DFT results

KAlS2 (C2/c, monoclinic), (001) facet, film 10.1 angstroms in thickness | PBEsol | surface energy σ 0.57 J/m²
La6As3TeSe2 (P-1, triclinic), chlorine atom occupying a selenium lattice site (ClSe), 1 of 6 replaced | HSE06 | DOS within ~0.4 eV of E_F 0.349 states/eV per atom
GaBP2 (P3m1, trigonal), neutral boron antisite on the gallium site (BGa) (site 1 of 2), periodic cell with 32 atoms | r²SCAN | average outward breathing displacement of the defect's nearest neighbours -0.225 Å | maximum displacement of a host atom from its unrelaxed position 0.231 Å
TiNb2Cu (P4mm), V substituting for Ti, 1 in 8 | HSE06 | ΔE_sub 0.42 eV
InGa2P3 (Pmn21, orthorhombic), neutral indium antisite on the gallium site (InGa) (site 2 of 2), periodic cell with 24 atoms | RS-DDH | calculated largest energy gap near the Fermi level 1.856 eV | calculated electronic gap between occupied and empty levels 1.856 eV
Al3N2P (Cm) | GW (G0W0@r2SCAN) | calculated largest energy gap near the Fermi level 1.453 eV | calculated electronic gap between occupied and empty levels 1.453 eV
MgZn3O4 (I4/mmm, tetragonal) | r2SCAN+D4 | volume per atom 9.5 A^3/atom
Heusler ScPd2Ga, lead atom occupying a gallium lattice site (PbGa), 25% Pb-doped | r²SCAN | DOS within ~0.4 eV of E_F 0.479 states/eV per atom
Ca2HfPbO6 (P21/c, monoclinic), (010) facet, film 11.6 angstroms in thickness | r²SCAN | surface energy σ 1.30 J/m²
LaMn2GeSi (I4mm, tetragonal), (100) facet, film 4.0 angstroms in thickness | SevenNet-0 (machine-learned potential) | surface energy σ 1.35 J/m²
Ni3Si4 (C2/m, monoclinic) | MS-PBEl | DOS within ~0.2 eV of E_F 0.324 states/eV per atom
MgAg8In2 (C2/m, monoclinic), (100) facet, film 14.3 angstroms in thickness | SevenNet-0 (machine-learned potential) | surface energy σ 0.60 J/m²